Calculated properties

With r2SCAN-D4/SMD//B3LYP-D4, we obtain for the aqueous cleavage of the Si-Si bond of Si(AsH2)(SiH3)(OH)-SiH3 (a cluster model of silicon with arsenic) by HF (3 extra explicit H2O, [etchant] = 1 M, associative pathway) (remark: this method missed its lab check; the change with temperature is unreliable) a lg(k/s⁻¹) per bond from Eyring theory at 80 °C and c(etchant) = 1 mol/L of -3.0.
With r2SCAN on HSE06 geometries, we obtain for a substitutional Cu impurity at the Si site in zinc-blende SiGe in F-43m, No. 216 (an ordered alloy, charge -2, spin 1/2, about Cs symmetry, nucleus: Ge with 1 Cu at 2.36 Å and 3 Si at 2.38 to 2.41 Å, with the most spin) (remark: the isotropic part lacks core polarization) an isotropic ⁷³Ge hyperfine constant of -80.0 MHz and a b(⁷³Ge) (hyperfine tensor with A∥ = a + 2b) of -9.47 MHz.
With ωB97M-V/SMD//B3LYP-D4, we obtain for the third transition state in the aqueous cleavage of the Si-N bond of Si(NHSiH3)(OSiH3)(OH)-NHSiH3 (a cluster model of silicon oxynitride) by acid hydrolysis with H3O⁺ (3 further explicit waters, etchant at 1 mol/L, associative path; at this point: H transfer) a Wiberg index of the scissile Si–N bond to the leaving group of 0.40, a central Si atomic charge (IAO) of 1.81 e and an IAO charge on the leaving N of -0.93 e.
With DFT (r2SCAN), we obtain for an O atom (bonded to 3 Ga; 3.33 Å from the defect) at an O vacancy holding one H (charge -1; as H on metal; the missing O was bonded to 3 Ga; nearest metals Ga at 1.8 Å, Ga at 1.9 Å, Ga at 2.4 Å, Ga at 3.3 Å and Ga at 3.6 Å) in Ga2O3 in the amorphous phase (remark: not checked against measurements; a learned potential made the glass; metals trap two of the electrons, and in HSE06 such forms are almost never as stable as charge +1; without the cell's charged background, about 0.2 eV higher per unit of positive charge; with the core hole its sign may differ) an initial-state O 1s core-level binding energy shift relative to the O average in the defect-free film of -0.19 eV and a ΔEB(O 1s, initial state) with respect to the same site in the defect-free cell of -0.01 eV.
Calculations on Ta migration by the vacancy mechanism in HfN in Fm-3m (on Hf's site, paired with a vacancy of Hf) with RPBE on r2SCAN geometries (remark: the same calculation in r2SCAN missed its lab check) yield a diffusion activation energy at constant vacancy concentration of 4.24 eV.
With DFT (PBEsol), we obtain for Ir self-diffusion along the Σ7 (321)[-111] symmetric tilt grain boundary in fcc Ir (remark: the same calculation in r2SCAN missed its lab check) a sum of migration energy along [-111] and any defect formation energy of 2.22 eV, a sum of migration energy along [1-45] and any defect formation energy of 2.90 eV and a change in diffusion activation energy from bulk to boundary (direction of lowest activation energy) of -2.48 eV.
Calculations on the reaction [C2H5O]* + HfI4 → I* + [C2H5O]HfI3 at a full inhibitor layer of ethanol (bound by EtOH + OH* → C2H5O* + H2O; 5.9 per nm²), less one molecule per cell, on amorphous HfO2 with 6.7 OH per nm² (1.19 nm² cell, gas at 10 Pa) with transition-state theory on rev-vdW-DF2//r2SCAN+rVV10 (remark: not checked against measurements; a lower path may exist; from a constrained structure, not a true saddle; one patch of a glass that a learned potential made; the top may be a constrained point on the way into the layer; with estimated vibrations) yield an Arrhenius activation energy for reaction from the adsorbed state (250 °C) of 0.72 eV, a log10 of the rate constant from the adsorbed state in s⁻¹ at 250 °C of 5.1 and a log10 γ (γ = reaction probability per collision) at 250 °C of -7.2.
With HSE06+rVV10 on r2SCAN+rVV10 geometries, we obtain for one Mg atom on a substrate-free 1H-MoTe2 single layer with an isolated Te vacancy in the upper atomic plane of Te (at the site where it settles coming from above, 62 atoms per repeat unit of the sheet) a highest occupied level relative to vacuum on the atom side of -5.15 eV and a LUMO energy relative to the vacuum level on the atom's side of -3.82 eV.
With HSE06 ΔSCF on r2SCAN+rVV10 geometries, we obtain for an O atom (in C6H19BHfN3O2; bonded to B and Hf; accepting an H bond from O) of the adsorbed product of the step B-O-H* + Hf(NMe2)4 → B-O-Hf(NMe2)3* + HNMe2 (earlier: BCl3 binds at O-H and loses Cl as HCl, then H2O replaces the grafted group's Cl with OH, releasing HCl (twice)) on hydroxylated α-cristobalite SiO2(101) (single silanols, 4.9 OH/nm²) (coverage = 0.61/nm2) (remark: its lab check passed, but had no case like this; the product may have lower forms) a binding energy Eb of the oxygen 1s level with respect to the vacuum level of the surface without adsorbates (calibrated to one measured line) of 536.83 eV and an O 1s binding energy shift relative to the substrate peak of -1.13 eV.
Calculations on InNi3N in Pm-3m, No. 221 (crystal structure from r2SCAN) with DFT (r2SCAN) yield an average Fermi velocity of 3.86 ×10⁵ m/s.
Calculations on the gas-phase dissociative electron attachment e⁻ + SiCpMe → SiMe + Cp⁻ with PBE0-D3(BJ)//ωB97X-D3(BJ) (remark: not checked against measurements) yield a thermodynamic threshold (T = 0 K) of 1.29 eV.
Calculations on the CH3CNCH3 adsorbate on the Ni/Si-terminated NiSi(111) facet with rev-vdW-DF2 yield a net Bader charge of the adsorbate of -0.96 e, a work-function difference between the surface with and without the adsorbate, one adsorbate per 1.16 nm² of -0.97 eV and a harmonic ν_max of the adsorbate of 3028 cm^-1.
With r2SCAN+rVV10, we obtain for a free-standing (110) film of 7 cation layers cut from cubic (Fm-3m) ZrO2 (bare, held to its symmetry) (remark: not checked against measurements; keeps its phase only while its symmetry is held) a cation Bader charge averaged over cation layer 1 on both sides (layer 1 = outermost) of 2.62 e, a cation Bader charge averaged over cation layer 2 on both sides (layer 1 = outermost) of 2.69 e, a cation Bader charge averaged over cation layer 3 on both sides (layer 1 = outermost) of 2.71 e and a cation Bader charge averaged over cation layer 4 on both sides (layer 1 = outermost) of 2.71 e.
Calculations on the etch step (*N)2(*NH)SiF + MeOH(g) → (*N)2SiF(OCH3)···*NH2 (MeOH adding across the Si-N back bond (to *NH)) on (0001) surface of β-Si3N4 with 6.0 NH2 nm⁻² and 6.0 NH nm⁻² (1.50 nm^2 surface supercell) with ωB97M-V//r2SCAN+rVV10 with a CCSD(T) cluster correction (remark: not checked against measurements) yield a reactant adsorption energy before reaction (negative means binding) of -0.47 eV and a ΔE from the separated reactants to the product of 0.68 eV.
Calculations on an adatom of O on free-standing monolayer SnS (puckered) with rev-vdW-DF2 (remark: an unsure charge correction; its spin or shape changed in this method; such values missed their lab check) yield an ε(0/2-) − Ev of 1.16 eV, an Ec − ε(0/2-) of 0.35 eV and a vacuum-referenced (0/-2) charge transition level of -3.63 eV.
Calculations on the second intermediate in the aqueous cleavage of the Si-O bond of Si(CH=CH2)(OH)2-OSiH3 (a cluster model of a low-k film or a silane's monolayer) by HF (3 further explicit waters, etchant at 1 mol/L, associative path; at this point: adduct) with B3LYP-D4/C-PCM yield an interatomic distance r(Si-O) for the bond to the departing group of 1.938 Å, a length of the new Si-F bond of 1.709 Å and a new bond–leaving group bond angle of 174 degrees.